Simulation summary

r²SCAN on r²SCAN+rVV10 geometries run on hydroxylated bixbyite In2O3(111), with 3.4 bridging OH per nm², surface O atom (bonded to Mo of the adsorbate; 3.5 Å above the adsorbate-free surface's top heavy atom) beside reacted MoF6 (split into F5MoO (with O from the slab, on In) and F (on In)), coverage 0.56 per nm² (remark: other products may be lower; less sure, as electrons probably drifted into a level that the hole pulls down) finished: net Bader charge of the core-ionized oxygen atom, core-hole charge included = -0.47 e
r²SCAN run on alpha-Al2O3, complex formed by substitutional F on the O site and substitutional La on the Al site (FO–LaAl), charge state +1 finished: q_Bader(O) for one atom 3.2 Å from the defect center = -1.57 e, average partial charge from Bader analysis of 3 oxygen atoms 3.4 Å away from the defect center = -1.67 e, average partial charge from Bader analysis of 2 oxygen atoms 3.6 Å away from the defect center = -1.67 e, average partial charge from Bader analysis of 3 oxygen atoms 3.9 Å away from the defect center = -1.66 e, q_Bader(O) for one atom 4.8 Å from the defect center = -1.68 e, q_Bader(O) for one atom 5.5 Å from the defect center = -1.68 e
r²SCAN on r²SCAN+rVV10 geometries run on amorphous InGaZnO4 with 6.9 OH per nm², surface O atom (bonded to H and Ga, and to W of the adsorbate; donating an H bond to O; 1.4 Å below the adsorbate-free surface's top heavy atom) beside the adsorbed product of the step O-W(NtBu)2(NMe2)* + H2O → O-W(NtBu)2(OH)* + HNMe2 (earlier: W(NtBu)2(NMe2)2 binds at O-H and loses NMe2 as HNMe2), coverage 0.86 per nm² (remark: one small patch, and a learned potential made the glass; the surface is metastable, as it has a lower form; the product may have lower forms) finished: initial-state Bader charge of O (no core hole) = -1.31 e, net Bader charge of the core-ionized oxygen atom, core-hole charge included = -0.85 e
r²SCAN on r²SCAN+rVV10 geometries run on bare (0001) face of beta-Si3N4, O atom (bonded to C, and to Si of the surface; accepting an H bond from O) of intact adsorbed hexafluoroacetylacetone (enol), θ = 0.67 nm⁻² (remark: the surface is metastable, as it has a lower form; at best metastable, as a reacted form is lower) finished: initial-state Bader charge of O (no core hole) = -1.28 e, net Bader charge of the core-ionized oxygen atom, core-hole charge included = -0.76 e, Bader electron gain ΔN of the adsorbate in response to core ionization (overestimates the transferred charge) = 0.36
r²SCAN on r²SCAN+rVV10 geometries run on clean MgO(100), surface O atom (bonded to 4 Mg, and to Al of the adsorbate; 0.3 Å above the adsorbate-free surface's top heavy atom) beside the adsorbed product of the step AlMe3 → AlMe2* + Me*, θ = 0.71 nm⁻² (remark: the product may have lower forms) finished: initial-state Bader charge of O (no core hole) = -1.70 e, net Bader charge of the core-ionized oxygen atom, core-hole charge included = -0.98 e
r²SCAN run on CeO2 (Fm-3m, cubic), CaF2-type finished: net Bader charge of O on the site with 4 Ce and 6 O nearest neighbors = -1.19 e
r²SCAN on r²SCAN+rVV10 geometries run on bare Ir(111), O atom (in C4H10AlO; bonded to C and Al, and to Ir of the surface) of the adsorbed product of the step AlMe2(OiPr) → AlMe(OiPr)* + Me*, coverage 0.98 per nm² (remark: the product may have lower forms) finished: initial-state Bader charge of O (no core hole) = -1.27 e, net Bader charge of the core-ionized oxygen atom, core-hole charge included = -0.80 e, Bader electron gain ΔN of the adsorbate in response to core ionization (overestimates the transferred charge) = 0.51
r²SCAN run on baddeleyite (ZrO2), complex formed by substitutional Ge on the Zr site and substitutional Ge on the Zr site (GeZr–GeZr), charge state -2 finished: q_Bader(O) for one atom 1.3 Å from the defect center = -1.29 e, q_Bader(O) for one atom 2.0 Å from the defect center = -1.31 e, q_Bader(O) for one atom 2.3 Å from the defect center = -1.31 e, q_Bader(O) for one atom 2.4 Å from the defect center = -1.31 e, q_Bader(Zr) for one atom 2.8 Å from the defect center = 2.65 e, q_Bader(O) for one atom 2.9 Å from the defect center = -1.33 e
r²SCAN on r²SCAN+rVV10 geometries run on hydroxylated anatase TiO2(001) at a terminal OH coverage of 4.7 nm⁻², O atom (in CH3O3S; bonded to S; accepting an H bond from O) of reacted MeSO3H (split into CH3O3S (on Ti) and H (on O)), θ = 0.78 nm⁻² (remark: the real surface's full reconstruction is left out; other products may be lower) finished: initial-state Bader charge of O (no core hole) = -1.34 e, net Bader charge of the core-ionized oxygen atom, core-hole charge included = -0.75 e, Bader electron gain ΔN of the adsorbate in response to core ionization (overestimates the transferred charge) = 0.17
r²SCAN run on cubic Y2O3 (Ia-3), Ge on Y's site next to Si on Y's site, charge +2, on the Y site with 6 O at 2.25 to 2.33 Å finished: q_Bader(O) for one atom 1.4 Å from the defect center = -1.57 e, q_Bader(O) for one atom 1.5 Å from the defect center = -1.36 e, q_Bader(O) for one atom 2.4 Å from the defect center = -1.60 e, q_Bader(O) for one atom 2.5 Å from the defect center = -1.60 e, average partial charge from Bader analysis of 2 oxygen atoms 2.7 Å away from the defect center = -1.40 e, average partial charge from Bader analysis of 2 yttrium atoms 3.1 Å away from the defect center = 2.23 e
r²SCAN on r²SCAN+rVV10 geometries run on bare amorphous HfO2, surface O atom (bonded to H and 2 Hf; 0.5 Å below the adsorbate-free surface's top heavy atom) beside reacted EtSH (split into C2H5S (on Hf) and H (on O)), coverage 0.84 per nm² (remark: one small patch, and a learned potential made the glass; other products may be lower) finished: initial-state Bader charge of O (no core hole) = -1.35 e, net Bader charge of the core-ionized oxygen atom, core-hole charge included = -0.82 e
r²SCAN run on ordered Hf0.5Zr0.5O2 (Pc, monoclinic), complex formed by substitutional La on the Zr site and substitutional W on the Hf site (LaZr–WHf), polar orthorhombic phase, Hf and Zr in alternate (001) planes, charge +1, atom: O with 1 W at 1.88 Å, 1 Zr at 2.19 Å and 1 La at 2.28 Å, 1.9 Å from the defect finished: ground-state partial charge on oxygen from Bader analysis = -1.18 e, shift in the QTAIM atomic charge of O from its value in the defect-free crystal = 0.14 e